With DFT (r2SCAN), we obtain for AlGeS (R3̄m) a density of 3.20 g/cm³, an energy above competing phases of 61 meV/atom and a cohesive energy of 4.14 eV/atom.

Calculations on K₃Mn₂O₈ (R3̄m) with r2SCAN+U yield a density of 2.95 g/cm³, an energy above competing phases of 43 meV/atom and a states at Fermi level of 0.29 per eV per atom.

With r2SCAN+rVV10, we obtain for calcite-type ScBO₃ a density of 3.47 g/cm³ and a cohesive energy of 7.13 eV/atom. When it is measured, the density is 3.47 g/cm³ (calcite, X-ray).

With r2SCAN+U, we obtain for Zn2V4O9 (C2/c) a density of 5.12 g/cm³ and an energy above competing phases of 42 meV/atom.

Calculations on BaCd₂(PO₄)₂ (R3̄) with DFT (r2SCAN) yield a density of 5.36 g/cm³, an energy above competing phases of 17 meV/atom and a cohesive energy of 4.99 eV/atom.

Calculations on Sr₂HCl₂F (P4/nmm) with DFT (r2SCAN) yield a density of 3.74 g/cm³, an energy above competing phases of 0 meV/atom and a cohesive energy of 4.28 eV/atom.

With r2SCAN+rVV10, we obtain for Hf₂(CN₂)N₂ (P3̄m1) a density of 8.27 g/cm³, an energy above competing phases of -36 meV/atom and a cohesive energy of 7.09 eV/atom.

With DFT (r2SCAN), we obtain for Ru₂MnAl (Fm3̄m) a density of 8.98 g/cm³, an energy above competing phases of -40 meV/atom, a cohesive energy of 5.34 eV/atom and a states at Fermi level of 0.40 per eV per atom.